Formula & Symmetry & Theory & Bulk modulus B0 [GPa] \\
\hline
In3 Ti1 & I4/mmm & HISS & 88 \\
Br1 Cl1 H4 O2 Sr1 & Cm & DFT (r2SCAN) & 14 \\
W7Ir & Pm-3 & PET-MAD-S 1.6 (machine-learned potential) & 257 \\
Al4 Bi1 N1 P2 & Pmm2 & DFT-PBEsol & 75 \\
C1 Hf2 N3 Ta2 & Cmmm & MACE-MPA-0 (machine-learned potential) & 307 \\
Ge2 Nb1 Si2 Ta1 & Amm2 & DFT-PBEsol & 173 \\
Au1 C1 Ti2 & R-3m & DFT-PBEsol & 176 \\
Hg5 S2 Se2 Te1 & I-4m2 & DFT-PBEsol & 52 \\
C2 Ta1 Ti1 & Pmmn & PET-OMAD-S (machine-learned potential) & 265 \\
WNbZrSnS8 & P-1 & hybrid DFT (HSE06) & 38 \\
Ir1 P1 Ti1 & P-62m & PET-MAD-S 1.6 (machine-learned potential) & 199 \\
In1 N2 Sc1 & P2/m & PET-OMAD-S (machine-learned potential) & 180 \\